Ti2MoTl (P4/mmm); DFT-LDA; K_0: 149 GPa
Mg2GeSiN4 (Pmn21); derived from DFT (r2SCAN); r²SCAN bandgap before the G₀W₀ correction: 3.10 eV